First-principles data

| compound | symmetry | system | method | remark | result |
|---|---|---|---|---|---|
| α-GeSe | Pnma | interstitial Cu, with the pure elements as reservoirs | rev-vdW-DF2 with HSE06 band edges | a lower state may be missing; not checked against measurements | ΔHf (EF = E_VBM + Eg/2) 0.79 eV; most stable charge state with the Fermi level at midgap 1 e |
| layered hexagonal (held flat) AlN | - | clamped to the wurtzite phase's (0001) plane at -3% biaxial strain | r²SCAN | the same calculation in HSE06 missed its lab check | calculated bandgap energy 4.46 eV |
| a-SiC:H with 42 at.% H (modeled as Si40C44H60) | - | reaction Si-H + HCl → Si-Cl + H2 of one molecule with one Si-H bond, at one Si–H bond of length 1.49 Å chosen for a low saddle-point energy, with nearest neighbours 1 H and 3 C for the attacked atom and 1 Si for the leaving atom | r2SCAN+rVV10 | the glass is a bond-switching model | ZPVE contribution to the reactant-complex energy (w.r.t. the infinitely separated molecule and glass) 0.05 eV; zero-point energy (ZPE) contribution to the transition state energy, referenced to the isolated molecule and the empty glass 0.00 eV; vibrational zero-point term in the reaction energy (starting from the free molecule and the gas-free glass, ending with the by-product as free gas) -0.10 eV |
| Si2N2O | Cmc21, #36 | oxygen divacancy, most stable configuration of each charge state | HSE06 | not checked against measurements | relaxation volume (charge state +2, electron reservoir at the VBM) -6.1 Å3; relaxation volume ΔV_rel of the +2 charge state, Fermi energy at the conduction band edge 12.4 Å3; dE_f/dε_∥ ((001) biaxial strain, tension positive, charge state +2, EF = E_VBM) 200 meV/%; formation energy strain slope, uniaxial tension ∥ [100], q = +2, EF − E_VBM = 0 230 meV/% |
| amorphous oxide with a metal composition of In:Ga:Zn = 1:3:6 | - | O atom (bonded to 1 In, 1 Ga and 1 Zn; 3.80 Å from the defect) at an O vacancy (charge 0; the missing O was bonded to 2 In, 1 Ga and 1 Zn; nearest metals Zn at 1.8 Å, In at 1.8 Å, Ga at 2.3 Å, In at 2.6 Å and Zn at 3.3 Å) | HSE06 on r2SCAN geometries | such values missed their lab check; a learned potential made the glass; it may ionize in a larger cell | ¹⁷O quadrupole coupling C_Q (eQV_zz/h) 6.20 MHz |
| (Zn, Hf)-codoped w-GaN with Zn on 8.33% and Hf on 8.33% of cation sites | - | (0001) epitaxial film, -2% biaxial strain, alloy modeled by one Ga40Zn4Hf4N48 SQS | LDA | the same calculation in HSE06 missed its lab check | calculated bandgap energy (counting any defect levels) 1.78 eV |
| 2H-MoS2 | - | B interstitial | DD-RSH-CAM | a lower state may be missing; a charge may not be stable; a further charge may be stable; this method missed its lab check | max. stable charge state q 3 e |
| amorphous In2O3 | - | O atom (bonded to 3 In at 2.08 to 2.30 Å), defect-free, quenched sample 3 | HSE06 on r2SCAN geometries | such values missed their lab check; a learned potential made the glass; the sign means little, as η is near 1 | ¹⁷O quadrupole coupling C_Q (eQV_zz/h) 6.23 MHz |